compound  system  method  remark  lowest segregation energy, referenced to a substitutional site in bulk WSi2 (negative values favour segregation) [eV]
copper substituted for tungsten at the (114)[1-10] symmetrical tilt grain boundary in C11b-structured WSi2  solute concentration at the boundary of 1 atom/0.82 nm²  RPBE  not checked against measurements  -1.43
B occupying Si sites at the coincidence-lattice interface of tetragonal WSi2(110) against Ta-terminated TaN(0001) (WC structure)  0.71 nm² of interface per solute atom, surface cell ratio 4:9, relative rotation 0.2°, residual TaN strain 3.1% / 2.3%  DFT-r2SCAN  not checked against measurements; an idealized interface, with no sites tried inside the TaN  -1.01
As replacing Si at the coincidence heterointerface of the tetragonal polymorph of WSi2, (110) face, and the N-terminated (111) face of TiN  0.71 nm² of interface per solute atom, surface cell ratio 4:9, relative rotation 0.2°, residual TiN strain 1.2% / 0.4%  RPBE  not checked against measurements; an idealized interface, with no sites tried inside the TiN  -1.02